First-principles data

PW6B95-D3(BJ)//ωB97X-D3(BJ) predicts that the gas-phase protolysis Cu(P(CH3)3)Cp + HCl → Cu(P(CH3)3)Cl + CpH (remark: the same calculation in ωB97M-V missed its lab check on transition metals' reaction enthalpies) has a reaction enthalpy at 298 K of -46.0 kJ/mol.

PBE0-D3(BJ)//ωB97X-D3(BJ) gives the gas-phase ligand exchange MoF5 + Al(N(CH3)2)3 → Mo(N(CH3)2)F4 + Al(N(CH3)2)2F (remark: not checked against measurements) a reaction enthalpy at 298 K of -156.8 kJ/mol.

ωB97M-V//ωB97X-D3(BJ) predicts that the gas-phase protolysis Rh(hfac)(CO)2 + (CH3)3CNH2 → Rh((CH3)3CNH)(CO)2 + Hhfac (Hhfac: hexafluoroacetylacetone (enol), hfac: hexafluoroacetylacetonate) (remark: this method missed its lab check on transition metals' reaction enthalpies) has a reaction enthalpy at 298 K of 160.9 kJ/mol, a Gibbs energy of reaction at 100 °C and 1 bar of 150.3 kJ/mol, a Gibbs energy of reaction at 200 °C and 1 bar of 147.8 kJ/mol, a Gibbs energy of reaction at 300 °C and 1 bar of 145.4 kJ/mol and a Gibbs energy of reaction at 400 °C and 1 bar of 143.0 kJ/mol.

PW6B95-D3(BJ)//ωB97X-D3(BJ) gives the gas-phase formation of SiH₂(OH)₂ and HI from SiH₂IOH and H₂O by protonolysis a reaction enthalpy at 298 K of -23.6 kJ/mol.